DFT results

DFT (r2SCAN) run on ordered In0.5Ga0.5O (R-3m) finished: first-neighbor distance r(Ga–O) = 2.00 Å, first-neighbor distance r(In–O) = 2.26 Å
r²SCAN+rVV10 run on Ca2CdAs2 (Cmc21) finished: first-neighbor distance r(Cd–As) = 2.65 Å, first-neighbor distance r(Ca–As) = 2.92 Å
DFT (r2SCAN) run on AgGeTeO6 (C2/c) finished: first-neighbor distance r(Ge–O) = 1.87 Å, first-neighbor distance r(Te–O) = 1.90 Å, first-neighbor distance r(Ag–O) = 2.18 Å
r²SCAN+rVV10 run on AgNb2F12 (P-1) finished: first-neighbor distance r(Nb–F) = 1.84 Å, first-neighbor distance r(Ag–F) = 2.10 Å
DFT (r2SCAN) run on α-MnAs (P63/mmc) finished: first-neighbor distance r(Mn–As) = 2.59 Å
r²SCAN+rVV10 run on SrGa2Se4 (Cccm) finished: first-neighbor distance r(Ga–Se) = 2.40 Å, first-neighbor distance r(Sr–Se) = 3.22 Å
DFT (r2SCAN) run on Y2Pd2O7 (Fd-3m) finished: first-neighbor distance r(Pd–O) = 2.00 Å, first-neighbor distance r(Y–O) = 2.20 Å
r²SCAN+rVV10 run on In2ThBr6 (C2/c) finished: first-neighbor distance r(Th–Br) = 2.89 Å, first-neighbor distance r(In–Br) = 3.20 Å
DFT (r2SCAN) run on BaGa2Sb2O7 (R32) finished: first-neighbor distance r(Ga–O) = 1.79 Å, first-neighbor distance r(Sb–O) = 1.96 Å, first-neighbor distance r(Ba–O) = 2.76 Å
DFT (r2SCAN) run on half-Heusler LiZnAs (F-43m) finished: first-neighbor distance r(Li–As) = 2.56 Å, first-neighbor distance r(Zn–As) = 2.56 Å
DFT (r2SCAN) run on Sr3CuIrO6 (C2/c) finished: first-neighbor distance r(Cu–O) = 1.98 Å, first-neighbor distance r(Ir–O) = 2.00 Å, first-neighbor distance r(Sr–O) = 2.48 Å
r²SCAN+rVV10 run on LaBi5O9 (Cm) finished: first-neighbor distance r(Bi–O) = 2.08 Å, first-neighbor distance r(La–O) = 2.42 Å
DFT (r2SCAN) run on Gd6IrO12 (R-3) finished: first-neighbor distance r(Ir–O) = 1.95 Å, first-neighbor distance r(Gd–O) = 2.22 Å
DFT (r2SCAN) run on MgO (P63/mmc) finished: first-neighbor distance r(Mg–O) = 2.10 Å
r²SCAN+rVV10 run on YAlTe3 (Ama2) finished: first-neighbor distance r(Al–Te) = 2.58 Å, first-neighbor distance r(Y–Te) = 3.01 Å
DFT (r2SCAN) run on Hf2TlC MAX phase finished: first-neighbor distance r(Hf–C) = 2.27 Å, first-neighbor distance r(Hf–Tl) = 3.14 Å